Task: estimate the TASK result for a Ga dangling bond (backed by three N) with added SH near the interface of Al2O3 on Al0.25Ga0.75N(0001) (in the Al₀.₂₅Ga₀.₇₅N, 0.8 Å away from interface 1 with Al₂O₃, gallium face (0001)) (remark: one site in one model; shallow levels aren't counted; a lower structure may be missing; the passivant also bonds to other atoms; the passivant doesn't stay bonded at the defect; the defect moves or rebonds away from this site; a nearby site is lower; a lower state of another sort isn't counted; its depth differs with its charge).
Answer: stable charge state q at EF = EV (Al₀.₂₅Ga₀.₇₅N) 1 e and stable charge q at the Al₀.₂₅Ga₀.₇₅N conduction-band edge Fermi level position 0.00 e

Q: What does TASK give for an N vacancy with added 2 F near the interface of SiO2 on the polar faces of Al0.25Ga0.75N (1.3 Å into the Al0.25Ga0.75N from interface 1, the metal face, (0001), of Al0.25Ga0.75N against SiO2) (remark: one site in one model; shallow levels aren't counted; includes a wider rearrangement of the stack; the defect moves or rebonds away from this site; its depth differs with its charge)?
A: The stable charge state q at EF = EV (Al₀.₂₅Ga₀.₇₅N) is 1 e and the stable charge q at the Al₀.₂₅Ga₀.₇₅N conduction-band edge Fermi level position is -2 e.